According to r²SCAN+rVV10, Nb₂MoZr₂N₅ in #160 (remark: doubtful: it includes the strain energy of another functional's geometry) has an energy of formation of -1.37 eV per atom.
At the SevenNet-l3i5 (machine-learned potential) level, SnHfGe₂O₈ in #82 (ε_[001] = -1.6%, uniaxial) shows an energy relative to the unstrained cell of 1.605 meV/atom and a uniaxial stress, positive in tension of -3.051 GPa.
At the PW91 level, VTi₂WO₈ in #47 (ε_[100] = -0.5%, uniaxial) shows a net moment of 0.17 μB per atom.
At the GGA-PBE level, CoIrGeSi in #4 (biaxial ε_∥ = +3%, (001) plane) shows a longest distance from Si to its first shell of neighbours of 3.114 Å and a strain normal to the (001) plane of -2.963 %.
At the r²SCAN level, PbTiBa₂O₆ in #38 (biaxial ε_∥ = +1.5%, (001) plane) shows a longest distance from Ti to its first shell of neighbours of 1.953 Å and a strain normal to the (001) plane of -1.028 %.
According to GGA-PBEsol, Hf2ZrCr2N5 in R3m (+0.5% biaxial strain in the (0001) plane) has a volume of 10.4 Å³ per atom.
According to GGA-PBEsol, AgAuAl in R3m has a theoretical band gap of 0.00 eV.
According to GGA-PBEsol, SnZrPb₂O₆ in #160 (at 7.5 gigapascals) has an enthalpy relative to the Fm-3m structure of -18.05 meV/atom.
At the LDA level, ordered Sn₀.₅Ge₀.₅ in #156 (biaxial ε_∥ = -1%, (0001) plane) shows a volume of 27.8 Å³ per atom.
At the GW (G0W0 from PBEsol) level, wurtzite BeTe in P63mc (-0.75% biaxial strain in the (0001) plane) shows a theoretical smallest direct gap of 3.778 eV. Measurements on unstrained BeTe (F-43m) find a smallest direct gap of 4.2 eV.
According to GGA-PBEsol, tetragonal HfO₂ (ε_[001] = -2.4%, uniaxial) has a theoretical smallest direct gap of 4.500 eV. In experiments on unstrained HfO2 (phase not stated), the smallest direct gap is 5.9 eV.
According to rSCAN, Al₆P₃As₂Sb in #156 has an energy of formation of -0.60 eV per atom.
At the r²SCAN level, La₂PN in #123 shows a shear modulus (Hill average) of 57.22 GPa, a Young's modulus (Hill average) of 142.2 GPa, an elastic constant C11 of 162.4 GPa, an elastic constant C12 of 61.77 GPa, an elastic constant C13 of 47.28 GPa and an elastic constant C33 of 192.8 GPa.
At the PW91 level, Mg7ZnO8 in P2/m (+3% biaxial strain in the (010) plane, other dimensions held) shows a theoretical band gap of 3.17 eV.
According to GGA-PBEsol, Sn₂Ge₃SiN₈ in #8 has a hole mass (harmonic mean over directions) of 0.843 m_e.
At the GGA-PBEsol level, Li4BaN2 in I41/amd (+1% biaxial strain in the (110) plane) shows a volume of 14.9 Å³ per atom.